{"compound": "HfZrSiP", "space_group": "R3m", "method": "PBEsol+SOC", "remark": "doubtful: it includes the strain energy of another functional's geometry", "E_form [eV atom⁻¹]": -0.94}
{"compound": "Cs3AuBr2", "space_group": "I4/mmm", "method": "r²SCAN", "electron band mass [mₑ]": 0.51}
{"compound": "CrB-type CaSi", "system": "uniaxially strained by -3% along [100], zero transverse strain", "method": "r²SCAN", "average nearest-neighbour interatomic distance [Å]": 2.738, "shortest Si–neighbor distance in the first coordination shell [Å]": 2.435, "longest center-to-vertex distance in the Si coordination polyhedron [Å]": 2.435}
{"compound": "V2Mo3", "space_group": "R-3m", "method": "PBEsol+DMFT", "maximum dynamically screened moment of a d shell in the paramagnetic state [μB]": 0.077, "largest instantaneous d-shell magnetic moment [μB]": 1.837, "quasiparticle mass enhancement": 1.175}
{"compound": "NbTaSi2C4", "space_group": "P3m1", "system": "-2.4% uniaxial strain along [11-20]", "method": "HSE06", "calculated bandgap [eV]": 0.00}
{"compound": "Sr4TiSnO8", "space_group": "C2/m", "method": "PBEsol", "direction-averaged optical dielectric constant": 4.386, "n∞ (orientational average)": 2.094}
{"compound": "FePdPt2", "space_group": "P4/mmm", "system": "uniaxially strained by -0.75% along [110]", "method": "PET-OMat-S (machine-learned potential)", "lowest optical-branch frequency at the BZ center (negative for an imaginary mode) [1/cm]": 100.3}
{"compound": "TaW7", "space_group": "P4/mmm", "method": "PBEsol", "average volume per atom [Å³ per atom]": 15.9}
{"compound": "Cs2PdTe2", "space_group": "Immm", "method": "r²SCAN", "density ρ [g/cc]": 5.327, "average nearest-neighbour interatomic distance [Å]": 3.146, "unit-cell edge length a [Å]": 4.094, "unit cell dimension b [Å]": 8.440, "cell length c [Å]": 11.32, "average distance from the Te site to its 2 nearest neighbors [Å]": 2.677}
{"compound": "GaSc3InN5", "space_group": "Imm2", "method": "PBEsol", "E_form [eV atom⁻¹]": -1.19}
{"compound": "ZnIn2SiO6", "space_group": "R-3", "method": "PBEsol", "remark": "doubtful", "reciprocal of the direction-averaged inverse hole effective mass [mₑ]": 1.440}
{"compound": "Sn4SiGe3", "space_group": "Cm", "method": "AM05", "remark": "doubtful: it includes the strain energy of another functional's geometry", "E_form [eV atom⁻¹]": 0.07}
{"compound": "LuCu4Ga", "space_group": "Cmmm", "method": "HSE06", "average DOS within approximately ±0.2 eV of the Fermi level [states/eV per atom]": 0.380}
{"compound": "AsF3", "space_group": "Pna2_1", "method": "HSE06+D3(BJ)", "lowest optical-branch frequency at the BZ center (negative for an imaginary mode) [1/cm]": 12.77}
{"compound": "InGa2P2As", "space_group": "I-4m2", "method": "LDA", "remark": "doubtful: it includes the strain energy of another functional's geometry", "E_form [eV atom⁻¹]": -0.29}
{"compound": "Mo2NbSb", "space_group": "P42/mmc", "method": "LDA", "average DOS within approximately ±0.2 eV of the Fermi level [states/eV per atom]": 0.534}
{"compound": "LiSbTe2", "space_group": "P4mm", "method": "HSE06", "remark": "doubtful: the gap is so narrow that the bands may be crossed or inverted", "calculated bandgap [eV]": 0.14}
{"compound": "TiSe", "space_group": "P6_3/mmc", "system": "uniaxially strained by -1% along [0001]", "method": "PET-OMAD-S (machine-learned potential)", "remark": "without LO-TO splitting", "ω_max(Γ) [1/cm]": 287}
{"compound": "TiSTe", "space_group": "P-3m1", "system": "ε_biax = -1.5% in the (0001) plane", "method": "rVV10", "calculated bandgap [eV]": 0.00}
{"compound": "Zn2STe", "space_group": "R3m", "method": "r²SCAN", "remark": "without LO-TO splitting", "ω_max(Γ) [1/cm]": 296}
{"compound": "NbVPd8", "space_group": "Cmmm", "method": "PBEsol", "bulk modulus K [GPa]": 206}
{"compound": "In3BN2P2", "space_group": "P-4m2", "method": "rev-vdW-DF2", "average DOS within approximately ±0.2 eV of the Fermi level [states/eV per atom]": 0.127}
{"compound": "InGaMgO4", "space_group": "Imma", "method": "r²SCAN", "calculated lowest direct band-gap energy E_dir [eV]": 2.927}
{"compound": "ZnGaAlSe3Te", "space_group": "P1", "method": "HSE06", "calculated bandgap [eV]": 2.57}
{"compound": "Sc3Zr", "space_group": "P4/mmm", "method": "SCAN+rVV10", "calculated bandgap [eV]": 0.00}
{"compound": "Mg2CaBN3", "space_group": "P6_3/mmc", "system": "ε_biax = -1% in the (0001) plane", "method": "r²SCAN", "unit-cell edge length a [Å]": 3.803, "cell length c [Å]": 15.75, "density ρ [g/cc]": 2.383, "average nearest-neighbour interatomic distance [Å]": 1.758, "shortest Mg–neighbor distance in the first coordination shell [Å]": 2.026, "longest center-to-vertex distance in the Mg coordination polyhedron [Å]": 2.267}
{"compound": "ScRhCuSi", "space_group": "F-43m", "method": "optB88-vdW", "average DOS within approximately ±0.2 eV of the Fermi level [states/eV per atom]": 0.550, "avg. Fermi velocity vF [10⁵ m/s]": 4.236}
{"compound": "CaScTiPt2", "space_group": "I-4m2", "method": "r²SCAN", "average DOS within approximately ±0.2 eV of the Fermi level [states/eV per atom]": 0.814, "unscreened plasma energy averaged over polarisation directions [eV]": 2.970, "in-plane Drude plasma frequency [eV]": 2.986, "intraband plasma energy for polarisation parallel to the c axis [eV]": 2.938, "mean ρ0 × λ over crystal directions [10⁻¹⁶ Ω m²]": 16.75, "ρλ figure of merit for basal-plane transport [10⁻¹⁶ Ω m²]": 16.93}
{"compound": "Al3GaP2As2", "space_group": "Amm2", "system": "uniaxially strained by +1.6% along [100]", "method": "HSE06", "calculated bandgap [eV]": 1.96}
{"compound": "Y3ScO6", "space_group": "R-3", "system": "uniaxially strained by +2% along [11-20], zero transverse strain", "method": "PBEsol", "remark": "without LO-TO splitting", "ω_max(Γ) [1/cm]": 609}
{"compound": "La4Sc", "space_group": "R-3m", "system": "at 1.5 GPa", "method": "WC", "average DOS within approximately ±0.2 eV of the Fermi level [states/eV per atom]": 1.666}
{"compound": "Ga2B3P5", "space_group": "Imm2", "method": "r²SCAN", "unit-cell edge length a [Å]": 3.433, "unit cell dimension b [Å]": 17.55, "cell length c [Å]": 4.873, "density ρ [g/cc]": 3.696, "average nearest-neighbour interatomic distance [Å]": 2.038}